BPSG dielectric containing three boron and two phosphorus atoms per 14 silicon atoms (represented by Si28B6P4O75), one NH3 molecule, at one cell's bottleneck, in a ring of 9 Si, 1 B, 2 P and 12 O atoms, centred 2.25 Å from the nearest atom of the undisturbed glass, closest contact H to O 2.10 Å
functional: transition-state theory on r²SCAN+rVV10
remark: not checked against measurements; the glass is a bond-switching model; the barrier is only a lower bound for its path; a lower path may be missing; uncertain by an order of magnitude or more; a real film may be far more permeable
log10 P at 200 °C for that cell (dilute-gas permeability P in mol/(m·s·Pa)): -16.4
log10 P at 400 °C for that cell (dilute-gas permeability P in mol/(m·s·Pa)): -15.8
log10 P at 900 °C for that cell (dilute-gas permeability P in mol/(m·s·Pa)): -15.0

GeS2 in non-crystalline form, one H2O molecule, at one supercell's bottleneck, with a closest H–S contact of 2.22 Å and its centre 2.45 Å from the nearest atom of the empty host
functional: transition-state theory on r²SCAN+rVV10
remark: not checked against measurements; a learned potential made the glass; may hold only below about 10^3 Pa; uncertain by an order of magnitude or more; a real film may be far more permeable
log10 P at 25 °C for that cell (dilute-gas permeability P in mol/(m·s·Pa)): -14.8